First-principles data

| Compound | Symmetry | Theory | Result |
|---|---|---|---|
| Pt4Sr3Si2 | C2/m, no. 12 | DFT (r2SCAN) | states at Fermi level with spin-orbit coupling 0.34 per eV per atom |
| Pt3Rh4Ni2 | C2/m, no. 12 | DFT (r2SCAN) | states at Fermi level with spin-orbit coupling 1.15 per eV per atom; cohesive energy with spin-orbit coupling 5.10 eV/atom |
| Fe4TaB2 | Cmmm, no. 65 | DFT (r2SCAN) | states at Fermi level with spin-orbit coupling 0.36 per eV per atom; cohesive energy with spin-orbit coupling 5.75 eV/atom |
| PaThO4 | R-3m, no. 166 | DFT (r2SCAN) | states at Fermi level with spin-orbit coupling 0.36 per eV per atom |